{"compound": "schafarzikite (FeSb2O4)", "method": "r2SCAN+U", "remark": "in its own antiferromagnetic order", "net moment [μB/atom]": 0.00}